First-principles data

Na+Sc co-substituted rocksalt ZnO (cation-site fractions: 4.17% Na, 4.17% Sc), zero stress, one Zn₄₄Na₂Sc₂O₄₈ special quasirandom structure (SQS) | r2SCAN+rVV10 | effective coordination number (ECN) of O 5.9 | mean O bond length 2.131 Å
La/P co-substituted HfO₂ (monoclinic, P21/c) with cation fractions of 9.38% and 9.38%, respectively, zero stress, one Hf₂₆La₃P₃O₆₄ special quasirandom structure (SQS) | r2SCAN+rVV10 | effective coordination number (ECN) of O 2.7 | mean O bond length 2.013 Å
polar Pca2₁ phase of Hf₀.₅Zr₀.₅O₂ with 3.12 cat.% Ca and compensating vacancies on 1.56% of O sites, film orientation (111), -2% biaxial strain, Zr₁₆Hf₁₅CaO₆₃ simulation cell, one quasi-random structure | r2SCAN+rVV10 | effective coordination number (ECN) of O 3.4 | mean O bond length 2.124 Å
Hf₀.₅Zr₀.₅O₂:Sn (Pca2₁, Sn on 6.25% of cation sites), zero stress, one Hf₁₅Zr₁₅Sn₂O₆₄ special quasirandom structure (SQS) | r2SCAN+rVV10 | effective coordination number (ECN) of O 3.4 | mean O bond length 2.136 Å